Simulation summary

| Crystal | System | Functional | Remark | Result |
|---|---|---|---|---|
| oxygen vacancy in amorphous In–Ga–Zn–O (In:Ga:Zn = 3:1:2) | sample #4, 168 atoms | hybrid DFT (HSE06) | a learned potential made the glass; not checked against measurements; the RPA puts such levels lower in energy; corrected for the glass's own relaxation | trap depth below E_C of the (+2/0) level, with the energetically preferred site taken for each charge -0.28 eV |
| (001)-oriented polar orthorhombic Hf0.5Zr0.5O2 (space group Pca2_1) between short-circuited (110)-oriented molybdenum electrodes | 8 cation layers, ordered cation arrangement, mismatch taken up by straining the bcc Mo, abrupt interfaces, no domain walls, P = 0 taken at cubic fluorite | r²SCAN+rVV10 | not checked against measurements | through-thickness electric field in the film (positive along P, negative against it) -1.2 MV/cm |
| the Σ43 (761)[-111] symmetric tilt grain boundary in fcc Al | - | LAK + Landauer transport | the same calculation in r2SCAN missed its lab check | AR 0.268 fΩ m²; ⟨R⟩, average electron reflection probability 26.5 %; Landauer G/A 0.9870 ×10¹⁵ S/m² |
| N dangling bond (backed by two Si) near the interface of nitrided SiO2 on Si0.75Ge0.25(110) strained to Si | 0.3 Å into the amorphous SiO2 from interface 2, total charge 0, reaction: N• + H2 → N-H + H | HSE06 + transition-state theory with a kT/h prefactor | one path at one site in one model; the released atom ends up bonded, not free; not checked against measurements | base-10 logarithm of the reverse rate constant (s⁻¹) including zero-point energy at 125 °C -4.5; base-10 logarithm of the reverse rate constant (s⁻¹) including zero-point energy at 400 °C 2.9 |
| scission of surface-bound MoO(OH)Br2 into surface-bound MoOBr2 and OH on Mo(110) | - | r²SCAN+rVV10//rev-vdW-DF2 | this method puts whole depositions too far uphill | surface reaction energy ΔE, each adsorbate in its own cell -0.07 eV |
| reaction of adsorbed TiHCl3 with adsorbed H to give adsorbed TiCl3 and adsorbed H2 on Al-terminated γ-TiAl(110) | - | rev-vdW-DF2 | this method missed its lab check; the saddle is only one stage's, and another may be higher; DFT didn't follow the whole path | activation barrier from reactants adsorbed at infinite separation 1.47 eV |
| CH2CHCH2* → CH2CH* + CH2* on Co/Si-terminated CoSi(100) | - | r²SCAN+rVV10//rev-vdW-DF2 | not checked against measurements; the slab's lower magnetic state isn't used | surface reaction energy ΔE, each adsorbate in its own cell 0.39 eV |
| amorphous InGaZnO4 of low density (5.53 g/cm³) | O atom (bonded to 3 In at 2.01 to 2.59 Å), defect-free, quenched sample 4 | HSE06 on r²SCAN geometries | such values missed their lab check; a learned potential made the glass | ¹⁷O quadrupolar coupling constant C_Q 5.13 MHz |